Simulation summary

At the DFT-HSE06 level, V2SnO6 (P42/mnm) shows a calculated band gap of 2.4 eV.
At the r2SCAN+rVV10 level, Bi2Ca4O9 (P-3c1) shows a shear modulus G of 51 GPa and a Young's modulus (Y) of 132 GPa.
According to r2SCAN+rVV10, In2Te3 (Cc) has a formation energy per atom of -0.4 eV/atom. Experiment gives In2Te3 (F-43m) a formation enthalpy of -47 kcal/mol, or -0.408 eV/atom (298 K).
At the DFT-r2SCAN level, CoZr6Sb2 (P-62m) shows a shear modulus G of 71 GPa and a Young's modulus (Y) of 178 GPa.